We ran TASK on N replacing O near the interface of an amorphous Al2O3 layer on amorphous InGaZn4O7 (mixed Ga/In/Zn coordination (1/1/2), 6.4 Å inside a-InGaZn4O7 from interface 1) (remark: one site in one model; the glass itself may hold the carrier; includes a wider rearrangement of the stack; the same calculation in HSE06 missed its lab check) and found that its ε(+2/+1) − E_VBM, a-InGaZn4O7 is 0.59 eV and its ε(+1/-1) − E_VBM, a-InGaZn4O7 is 0.44 eV.
When W_Zn + H near the interface of amorphous HfO2 on amorphous InGaZn4O7 (0.3 angstroms inside the HfO2 (amorphous) from interface 1) is calculated with HISS (remark: one site in one model; one charge is only metastable; the glass itself may hold the carrier; includes a wider rearrangement of the stack; its depth differs with its charge; the same calculation in HSE06 missed its lab check), the ε(+2/+1) − E_VBM, a-InGaZn4O7 is 3.47 eV.